DFT results

RPBE at r²SCAN's lattice run on zinc-blende Si0.5Ge0.5, hydrogen in an interstitial position complexed with oxygen in an interstitial position, an ordered alloy, charge +1, C1 symmetry, local vibrational mode: the 3rd highest of 5 found about its light atoms (remark: further local modes may be missing) finished: harmonic vibrational frequency (64-site supercell, single k-point) = 716 1/cm
ωB97M-V/SMD//B3LYP-D4 with no outer waters run on aqueous [Ru(C6H4N3)(H2O)5]⁺, octahedral, singlet, ligand bound by 1 ring N; ligand, in any protonation state: benzotriazole finished: highest occupied orbital eigenvalue εH = -7.783 eV, energy of the lowest unoccupied molecular orbital (which may be diffuse) = 0.496 eV, Gibbs energy of solvation in a continuum solvent = -314.8 kJ mol⁻¹, μ about the COM = 13.19 D
LDA run on monoclinic (P21/c) ZrO2 with Ca on 3.12% of the cation sites and Mo on 3.12% of the cation sites, stress-free, one quasi-random Zr30CaMoO64 cell (remark: not checked against measurements) finished: computed electronic band gap (counting any defect levels) = 1.79 eV
a collision-limit estimate on CCSD(T)//PBE0-D3(BJ) run on the gas-phase reaction BCl2(NH2) → BCl(NH2) + Cl (remark: not checked against measurements) finished: log₁₀ of the upper-bound high-pressure-limit rate coefficient in s⁻¹ at 200 °C = -37.7, log₁₀ of the upper-bound high-pressure-limit rate coefficient in s⁻¹ at 300 °C = -28.1, log₁₀ of the upper-bound high-pressure-limit rate coefficient in s⁻¹ at 400 °C = -21.4
r²SCAN ΔSCF on r²SCAN+rVV10 geometries run on clean Mo(110), Cl atom (bonded to Si) of intact adsorbed SiCl4, surface concentration Γ = 0.89 nm⁻² (remark: not checked against measurements; at best metastable, as a reacted form is lower; a charge-transfer final state, so the main line may lie higher) finished: Cl 2p3/2 XPS chemical shift referenced to Cl bonded to Si in the free SiCl4 molecule after addition of the adsorbate-free surface's work function = -1.22 eV, Cl 2p3/2 final-state shift (screening part only) vs. Si-bonded Cl in SiCl4(g), after adding the adsorbate-free surface work function = -2.41 eV
r²SCAN+rVV10//rev-vdW-DF2 run on decomposition of surface-bound CO into carbon and O adatoms on Rh(111) (remark: the same calculation in rev-vdW-DF2 missed its lab check; the slab's lower magnetic state isn't used) finished: Ea from the adsorbed reactant = 2.83 eV, apparent activation energy relative to the gas-phase reactant = 0.53 eV
r²SCAN+rVV10 run on 3R-MoS2 in R3m, Cl on S's site, on the 3a site with 3 Mo neighbours at a mean 2.40 Å (remark: the spin is unsure) finished: number of unpaired electrons per defect of charge +1 = 0.0, number of unpaired electrons per defect of charge 0 = 1, on-site magnetic moment of Cl in the 0 charge state, integrated over the PAW sphere = 0.05 μB
HISS run on N on O's site in amorphous In-Ga-Zn oxide (In:Ga:Zn = 4:1:1), at an O site originally bonded to In at 2.11 Å, In at 2.11 Å, In at 2.11 Å, Fermi level at the conduction band minimum, against ½N2 and ½O2 (remark: a learned potential made the glass; not checked against measurements, and a related check on crystals missed; a single hole may be bound too weakly; one site in one model; may include the glass's own relaxation) finished: E_f (q = 0) = 4.80 eV
ωB97M-V/C-PCM//B3LYP-D4 run on transformation of H2O2 plus GeF(GeH3)3 into H2O plus GeF(GeH3)2(OGeH3) under aqueous conditions, solutes in molecular (undissociated) form, 1 M in pure water, implicit solvation only (remark: checked against only a few measurements) finished: Gibbs free energy of reaction at 25 °C = -361.5 kJ mol⁻¹
r2SCAN run on diamond cubic Si, fluorine in an interstitial position, in the most stable geometry along its diffusion pathway (remark: this method missed its lab check) finished: relaxation volume ΔV_rel of the -1 charge state, Fermi energy at the valence band edge = 5.7 Å³, ΔV_rel (q = -1, EF = EC) = 8.6 Å³
transition-state theory on rev-vdW-DF2//r²SCAN+rVV10 run on amorphous MoO3 surface bearing 4.1 OH groups per square nanometer, a model of the native oxide on Mo metal, reaction O-H* + MoO2Br2 → O-MoO2Br* + HBr, in-plane cell area 1.46 nm², pressure of the gas 10 Pa (remark: this method missed its lab check on sticking probabilities; an upper limit; from a constrained structure, not a true saddle; one patch of a glass that a learned potential made; with estimated vibrations) finished: log₁₀ of the net reaction rate per surface site (s⁻¹) at 150 °C, side reactions ignored = -3.8, log₁₀ of the net reaction rate per surface site (s⁻¹) at 250 °C, side reactions ignored = -3.3, log₁₀ of the net reaction rate per surface site (s⁻¹) at 350 °C, side reactions ignored = -2.9, log₁₀ of the net reaction rate per surface site (s⁻¹) at 450 °C, side reactions ignored = -2.6
r²SCAN+rVV10 run on Ce-doped Pca21 HfO2, 6.25% of cation sites, with (010)-layered dopants occupying adjacent cation planes in sequence, Hf30Ce2O64 supercell, cell shape and volume relaxed to zero stress finished: mean Born charge of cerium = 5.45 e, mean Born charge of hafnium = 5.24 e, mean Born charge of oxygen = -2.63 e
r²SCAN+rVV10 run on model of the native oxide film on cobalt, wurtzite CoO(0001) with bridging OH at a surface density of 5.7 nm⁻², acetic acid adsorbed, simulation cell cross-section 1.40 nm² finished: shortest distance from the molecule's H to the surface's O = 1.58 Å, shortest distance from the molecule's O to the surface's H = 1.80 Å, relative lengthening of the molecule's most elongated O-H bond upon adsorption = 6 %, net Bader charge of the adsorbed molecule = -0.06 e
r²SCAN+rVV10 run on SiO2(101) surface (α-cristobalite) bearing 4.9 OH/nm² as single silanols, reaction O-SiCl3* + H → O-SiCl2* + HCl (ligand's removal by a hydrogen atom; following O-H* + SiCl4 → O-SiCl3* + HCl; the grafted Si is bonded to one O of the surface), periodic surface cell, 1.63 nm² finished: Bader charge on the reacting Si atom in the transition state = 2.75 e, Bader charge on the reacting Cl atom in the transition state = -0.53 e, Bader charge on the reacting H atom in the transition state = 0.13 e
PBEsol on rescaled r²SCAN geometries run on CoSi in P213, free-standing 0.78 nm diameter [100] nanowire, 20 atoms per repeat, as Co10Si10 (remark: not checked against measurements) finished: excess energy with respect to bulk at 0 K = 0.873 eV atom⁻¹, excess energy normalized by the nominal surface area at 0 K = 2.59 J m-2
transition-state theory on optB88-vdW//r²SCAN+rVV10 run on Cu2O(100) with 5.6 bridging OH per nm² (a model of copper's native oxide), reaction [C2H5O]* + HfCl4 → Cl* + [C2H5O]HfCl3 at a full inhibitor layer of ethanol (bound by EtOH + OH* → C2H5O* + H2O; 5.6 per nm²), 1.43 nm² cell, gas at 10 Pa (remark: not checked against measurements; other bonds change too; the separated products may be too high; with estimated vibrations) finished: log10 k_des (k_des in s⁻¹) for the gaseous product at 250 °C = 12.2